Q: What does HISS give for N on C's site with added H near the interface of SiO2 on the polar faces of 4H-SiC (3.9 Å into the 4H-SiC from interface 1, the Si face, (0001), of 4H-SiC against SiO2) (remark: one site in one model; a metastable level in HSE06; the passivant doesn't stay bonded at the defect; the same calculation in HSE06 missed its lab check)?
A: The transition level above valence band of 4H-SiC (+1/0) is 0.88 eV.